Simulation summary

Calculations on hexagonal HfB2(10-11) deposited on tetragonal BaSrTi2O6(100) [perovskite (110)] with r²SCAN+rVV10 (remark: this method failed a lab check: work of separation) yield an interface separation energy of 1.88 J m-2.
With r²SCAN+rVV10, we obtain for the interface between K(110) and Sn-terminated CaSnO3(010) (remark: this method failed its lab check) a work of interfacial separation per unit area of 1.26 J m-2, an adhesion energy W_ad (capped at twice the metal's surface energy) of 0.26 J m-2 and an angle of contact of 0 degrees.
Calculations on cubic ErMg(111) deposited on hexagonal ThIr5(0001) with r²SCAN+rVV10 yield an interface separation energy of 6.46 J m-2, a shortest film–substrate distance of 2.72 angstrom and a work function of ErMg minus that of ThIr5 of -2.63 eV.
With r²SCAN+rVV10, we obtain for orthorhombic Ni2Si(001) deposited on monoclinic ScTaO4(110) (remark: this method failed a lab check: work of separation) an interface separation energy of 1.74 J m-2.
With r²SCAN+rVV10, we obtain for cubic Cu3NbS4(110) deposited on cubic Na2O(110) an interface separation energy of 0.98 J m-2, a shortest film–substrate distance of 1.83 angstrom and a dipole potential step across the interface of 3.32 eV.
Calculations on R-3m Ba3As2O8(0001) on R-3m Bi2Te3(0001) with r²SCAN+rVV10 yield an interface separation energy of 0.24 J m-2, a shortest film–substrate distance of 3.53 angstrom and a dipole potential step across the interface of -0.44 eV.
With r²SCAN+rVV10, we obtain for Au(111) on La2O3(0001) (A-type sesquioxide structure) (remark: this method failed a lab check: a work of adhesion's change between two substrates) a work of interfacial separation per unit area of 0.77 J m-2, an adhesion energy W_ad (capped at twice the metal's surface energy) of 0.77 J m-2 and an angle of contact of 112 degrees.
Calculations on tetragonal NbTe4(110) deposited on tetragonal Ti2N(111) with r²SCAN+rVV10 yield an interface separation energy of 2.44 J m-2, a shortest film–substrate distance of 2.64 angstrom and a work function of NbTe4 minus that of Ti2N of -0.05 eV.